DFT results

Crystal & Symmetry & System & Theory & Remark & Result \\
\hline
the reaction NH2* → NH* + H* on Al-terminated Al3Ti(110) & - & - & r²SCAN+rVV10//rev-vdW-DF2 & the same calculation in rev-vdW-DF2 missed its lab check & forward barrier Ea,fwd, referenced to the adsorbed reactant 0.96 eV \\
the reaction CH3CO* → CH2CO* + H* on Ir(211) & - & - & rev-vdW-DF2 & not checked against measurements & reaction energy E_rxn, non-interacting separate adsorbates 0.04 eV \\
Co(CH2CHCH2)(CO)2 + SiH2Cl2 → CoH(CH2CHCH2)(SiHCl2)(CO)2 (gas phase, oxidative addition) & - & - & collision-limit rate theory on PBE0-D3(BJ)//ωB97X-D3(BJ) & the same calculation in ωB97M-V missed its lab check on rates; no saddle was found, and the real rate may be far lower; a species has a lower, rearranged form; may be far slower at low pressure; the bond is only partly broken in the product & log10 of an upper limit on the rate constant (cm³ molecule⁻¹ s⁻¹) at 100 °C in the high-pressure limit -9.6; log10 of an upper limit on the rate constant (cm³ molecule⁻¹ s⁻¹) at 200 °C in the high-pressure limit -10.2; log10 of an upper limit on the rate constant (cm³ molecule⁻¹ s⁻¹) at 300 °C in the high-pressure limit -11.0; log10 of an upper limit on the rate constant (cm³ molecule⁻¹ s⁻¹) at 400 °C in the high-pressure limit -11.5 \\
gas-phase dissociation Sn(OtBu)3⁻ → Sn(OtBu)2 + OtBu⁻ & - & - & ωB97M-V//ωB97X-D3(BJ) & not checked against measurements & 0 K dissociation energy 2.70 eV \\
gaseous In(C5Me5) & - & name: (pentamethylcyclopentadienyl)indium & binary-encounter-Bethe (BEB) theory on Hartree-Fock orbitals with an ωB97M-V threshold & not checked against measurements & Maxwellian electron-impact ionization rate coefficient at Te = 2 eV 2.1e-15 m³/s; Maxwellian electron-impact ionization rate coefficient at Te = 3 eV 1.1e-14 m³/s; Maxwellian electron-impact ionization rate coefficient at Te = 5 eV 5.2e-14 m³/s; Maxwellian electron-impact ionization rate coefficient at Te = 10 eV 2.2e-13 m³/s \\
GaSb & F-43m, No. 216 & CTB on (111), a rotation twin, under 2% compressive biaxial strain in the plane & r²SCAN & - & expansion normal to the fault plane 0.006 Å; −eΔφ across the fault, going toward the cation face (φ = electrostatic potential) -0.013 eV \\
dissociation of adsorbed RhCl into adsorbed Rh and Cl on Rh(211) with 7.5 preadsorbed O atoms per nm² & - & 1.07 nm² cell & harmonic transition-state theory on optB88-vdW//rev-vdW-DF2 & the same calculation in rev-vdW-DF2 missed its lab check on clean surfaces' barriers; the layer rearranges into a higher form than its reference, and a lower one may exist; the barrier may be far too high, as the path may not begin at the reactant's lowest pose; the surface itself rearranges & base-10 logarithm of the forward reaction rate constant in s⁻¹ at 200 °C 5.7; base-10 logarithm of the forward reaction rate constant in s⁻¹ at 300 °C 6.9; base-10 logarithm of the forward reaction rate constant in s⁻¹ at 400 °C 7.8 \\
the gas-phase dissociative ionization e⁻ + Ir(C5Me5)(CO) → Ir(C5Me5) + CO⁺ + 2 e⁻ & - & - & B2GP-PLYP-D3(BJ)//ωB97X-D3(BJ) & not checked against measurements; a ground state's spin is unsure & minimum energy thermochemically required for the reaction at 0 K 17.10 eV \\
amorphous In-Ga-O with In:Ga = 3:1 & - & O atom (bonded to 2 In and 1 Ga; 3.29 Å from the defect) at an O vacancy (charge 0; the missing O was bonded to 1 In and 2 Ga; nearest metals Ga at 2.0 Å, In at 2.0 Å, Ga at 2.7 Å, Ga at 3.2 Å and In at 3.5 Å) & r²SCAN & such values missed their lab check; a learned potential made the glass & electric quadrupole coupling constant C_Q of the O-17 nucleus 6.18 MHz; quadrupole asymmetry parameter η 0.28 \\
lanthanum–germanium co-doped tetragonal HfO2 (P42/nmc), on 12.5% and 6.25% of cation sites respectively, with 3.12% of O sites vacant as compensation & - & stress-free, one quasi-random Hf26La4Ge2O62 cell & r²SCAN & not checked against measurements; the tetragonal cell is distorted, and is tetragonal only on average & calculated energy gap (counting any defect levels) 4.58 eV \\
a-InGaZnO4 & - & In atom (with a share of the trapped electrons; neighbours O at 2.18, 2.19, 2.22, 2.25 and 2.48 Å; nearest metal In at 2.94 Å; 2.75 Å from the defect) at interstitial H (charge -1; as a hydroxyl; nearest metals Zn at 2.3 Å, Ga at 2.4 Å, Zn at 2.6 Å, Ga at 2.7 Å and Zn at 2.7 Å) & r²SCAN ΔSCF & not checked against measurements; a learned potential made the glass; the structure isn't a minimum in HSE06; it may ionize in a larger cell; metals trap two of the electrons, and in HSE06 such forms are almost never as stable as charge +1; includes a lasting rearrangement of the glass; without the cell's charged background, about 0.2 eV higher per unit of positive charge & ΔEB(In 3d) with respect to the pristine-film In average -0.61 eV \\
fourth intermediate in the aqueous cleavage of the Si-N bond of Si(NH2)2F-NHSiH3 (a cluster model of silicon nitride) by HF with HCl & - & 3 further explicit waters, etchant at 1 mol/L, its parts already together, associative path; at this point: adduct & ωB97M-V/SMD//B3LYP-D4 & - & Wiberg bond order (WBO) of the silicon–nitrogen bond to the leaving group 0.48; IAO partial charge of the central Si 1.86 e; IAO charge q(N) of the leaving atom -0.95 e; Wiberg bond order of the new Si–O bond 0.60 \\
chlorine interstitial defect in a-In-Ga-O, In/Ga = 1/1 & - & charge -1, as a chloride ion, with Cl bonded to In at 2.63 Å, In at 2.67 Å, Ga at 2.70 Å & r²SCAN & a learned potential made the glass & highest harmonic frequency from a partial Hessian of the defect atoms only 238 cm^-1; Bader partial charge on that chlorine -0.70 e \\
TiAl & P4/mmm, No. 123 & unsupported 0.46-nm-thick nanosheet with (111) faces, made, indices of the four-atom cell, 2 atomic layers, 300 K, current along [1-10] & r²SCAN & not checked against measurements; a lower magnetic state may have been missed; magnetic here, unlike the bulk, perhaps spuriously & ballistic conductance per unit width for a Fermi level shift of -0.2 eV 2.94 G₀/nm; ballistic conductance per unit width for a Fermi level shift of -0.1 eV 3.87 G₀/nm; ballistic conductance per unit width for a Fermi level shift of +0.1 eV 4.69 G₀/nm; ballistic conductance per unit width for a Fermi level shift of +0.2 eV 4.60 G₀/nm \\
clean silicon (001) 2×1 surface under an equibiaxial in-plane strain of −1.5% & - & reaction PH3(g) → PH2* + H* (dissociative adsorption) at the two atoms of one dimer (bare Si and bare Si), 2.29 nm² cell & r²SCAN+rVV10 & - & bond distance of the new P-Si bond in the product state 2.27 Å; bond distance of the new H-Si bond in the product state 1.49 Å \\
free-standing 1T-ZrS2 monolayer with Cu at the Zr site & - & - & r²SCAN+rVV10 & not checked against measurements & formation energy when neutral (from fcc Cu and hcp Zr) 6.87 eV \\
Cl-covered Ge(111) & - & reaction GeH2(g) + Cl* → GeH2Cl* (insertion in a surface bond) at a surface Ge atom, 1.25 nm² cell & HSE06-D3(BJ)//r²SCAN+rVV10 with a ωB97M-V cluster correction & not checked against measurements; other bonds change too; the saddle may be that of another motion & activation energy with respect to the adsorbed reactant 0.29 eV; energy of the transition state above the separated reactants -0.36 eV; reverse activation energy 1.78 eV \\
Mo6 cluster adsorbed on clean RuO2(110) & - & lowest form found, unreacted with the surface & r²SCAN+rVV10 & this method missed its lab check; a much lower form may have been missed; a larger cell may hold a lower, longer shape; rests on an intact structure that is metastable against reacting with the surface; the slab's magnetism may be an artefact; the heaped form may be barely stable, or a saddle & fragmentation energy, N → 4 + 2 atoms, both fragments adsorbed 0.08 eV \\
the reaction SiH2OH* → SiHOH* + H* on W(110) & - & - & rev-vdW-DF2 & not checked against measurements & reaction energy E_rxn, non-interacting separate adsorbates -0.40 eV \\
electron-impact cracking of AlCl2(NH2) gas to AlCl(NH2)⁺ + Cl + 2e⁻ & - & - & B2GP-PLYP-D3(BJ)//ωB97X-D3(BJ) & not checked against measurements & minimum energy thermochemically required for the reaction at 0 K 12.31 eV \\
reaction Mo((CH3)3CN)2Cl2(g) + 8 O2(g) → Mo(s) + 8 CO(g) + N2(g) + 2 HCl(g) + 8 H2O(g) & - & - & RPBE//rev-vdW-DF2 & this method missed its lab check, putting depositions too far uphill & reaction energy without zero-point or thermal corrections -21.25 eV; reaction free energy at 200 °C with each gas at 1 bar -29.22 eV; reaction free energy at 300 °C with each gas at 1 bar -30.74 eV; reaction free energy at 400 °C with each gas at 1 bar -32.25 eV \\
low-k organosilicate glass (SiCOH) with a 2:3 CH3:Si ratio (Si27C18O45H54 supercell) & - & reaction Si-CH3 + NH3 → Si-NH2 + CH4 of one molecule with one Si-CH3 bond, at one 1.83 Å bond picked for a low product, with the attacked Si bonded to 3 O and 1 C, and the leaving C to 3 H and 1 Si at angles of 110°, 111° and 113° to the bond & transition-state theory on r²SCAN+rVV10 & not checked against measurements; the glass is a bond-switching model; no tunnelling or back reaction & log10 prefactor (s⁻¹, incl. ZPE term, 25 °C) 13.3; intrinsic rate constant at 400 °C with the molecule in place at the bond (log10 of the value in s⁻¹) -4.1; log10 of the rate in s⁻¹, normalized per bond, at the equilibrium gas loading for 1 bar and 400 °C -9.1; log10 prefactor (s⁻¹, incl. ZPE term, 400 °C) 12.1; intrinsic rate constant at 900 °C with the molecule in place at the bond (log10 of the value in s⁻¹) 2.4; log10 of the rate in s⁻¹, normalized per bond, at the equilibrium gas loading for 1 bar and 900 °C -2.9 \\
RhCl3 + HI → RhHCl3I (gas phase, oxidative addition) & - & - & r²SCAN-D4//ωB97X-D3(BJ) & the same calculation in ωB97M-V missed its lab check on transition metals' reaction enthalpies; a ground state's spin is unsure; a species has a lower, rearranged form & ΔH of reaction at 298 K -65.6 kJ mol⁻¹ \\
beta-Ga2O3 & - & Nb_Ga defect, charge +2, on the Ga site with 6 O at 1.94 to 2.07 Å, atom: O with 1 Nb at 1.90 Å and 2 Ga at 1.91 to 2.09 Å, 1.9 Å from the defect & HSE06 ΔSCF on r²SCAN geometries & such values missed their lab check & O 1s BE shift referenced to the same crystallographic site in the pristine host 1.57 eV; O 1s core-level binding energy shift relative to the average over O sites in the perfect crystal 1.34 eV \\